{"formula": "Cu₃SrS₂O₂", "sg": "Amm2, orthorhombic", "xc": "HSE06 hybrid DFT", "remark": "doubtful: it relaxed to a cell whose proportions differ from the given one's by over 8%", "heat of formation [eV atom⁻¹]": -0.71}
{"formula": "HfReSi", "sg": "P-62m", "xc": "PET-OMAD-S (machine-learned potential)", "heat of formation [eV atom⁻¹]": -0.81}
{"formula": "Ga6N2P3As", "sg": "P3m1", "xc": "r2SCAN meta-GGA", "remark": "without LO-TO splitting", "top zone-centre optical mode [cm^-1]": 625}
{"formula": "Hf3ZrO8", "sg": "P-43m", "xc": "DFT (PBEsol)", "heat of formation [eV atom⁻¹]": -3.61}
{"formula": "BiLi₂NaCl₆", "sg": "R3, rhombohedral", "case": "at the lattice parameters of NaLi₂BiBr₆", "xc": "HSE06 hybrid DFT", "calculated E_g (direct) [eV]": 5.008}
{"formula": "YCsSTe", "sg": "R3m, rhombohedral", "xc": "HISS", "calculated E_g (direct) [eV]": 3.007}
{"formula": "ScZrSi2P2", "sg": "P4mm", "case": "on the lattice of ScZrSi2As2", "xc": "HSE06 hybrid DFT", "calculated electronic band gap [eV]": 0.00}
{"formula": "GaScN₂", "sg": "R3̄m, rhombohedral", "case": "uniaxial [0001] strain of -2%", "xc": "DD-RSH-CAM", "calculated E_g (direct) [eV]": 4.236}